First-principles data

At the HSE06-D3(BJ)//r²SCAN+rVV10 level, the reaction Hf* + F* + HCl(g) → HfCl* + HF(g) at a top Hf atom (originally bonded to already come out onto the surface, 6.3 Å from its site, and has 6 F) on surface-fluorinated monoclinic HfO₂(1̄11) (F coverage: 18.3 atoms/nm²) (surface: rebuilt, cell area: 1.31 nm²) (remark: not checked against measurements; the surface has many rebuilt forms, and lower ones may exist; the surface is metastable, as it has a lower form) shows a ΔE_uptake of the ligand of 0.13 eV.
At the ωB97M-V//r²SCAN+rVV10 level, the reaction Hf(NMe2)3* + F* + HNMe2(g) → Hf(NMe2)4* + HF(g) at a top Hf atom (originally bonded to 6 F) on (100) HfF₄ (1.52 nm² surface cell) (remark: not checked against measurements; a state may be metastable) shows a ΔE_uptake of the ligand of 0.85 eV.
According to ωB97M-V//r²SCAN+rVV10, the reaction Al(acac)2* + F* + Hacac(g) → Al(acac)3* + HF(g) at a top Al atom (originally bonded to 3 F and 3 O) on fluorine-passivated α-Al₂O₃(0001) with 10.2 fluorine atoms per nm² (surface: rebuilt, cell area: 1.37 nm²) (remark: not checked against measurements; a state may be metastable; crowded by its periodic images; the starting site has a lower form; the surface has many rebuilt forms, and lower ones may exist) has a ΔE_uptake of the ligand of -0.07 eV.
At the HSE06-D3(BJ)//r²SCAN+rVV10 level, the reaction Si* + F* + Htfac(g) → Si(tfac)* + HF(g) (tfac = trifluoroacetylacetonate) at a top Si atom (originally bonded to 3 O and 1 F) on low-cristobalite SiO₂(101) with 4.9 F per nm² (1.63 nm² surface cell) (remark: not checked against measurements) shows a ΔE_uptake of the ligand of 0.61 eV.